{"compound": "methylated a-SiO2 slab modeling SiOCH, bearing 2.8 Si-CH3 groups and 1.4 OH groups per nm²", "system": "bis(diethylamino)silane adsorbed on a full inhibitor layer of (dimethylamino)trimethylsilane (bound by SiMe3(NMe2) + H* → SiC3H9* + C2H7N; 0.7 per nm²), supercell area of 1.45 nm²", "method": "r2SCAN+rVV10", "remark": "not checked against measurements; one patch of a glass that a learned potential made; the slab may have a lower form", "molecular adsorption energy (negative if bound) [eV]": -0.76}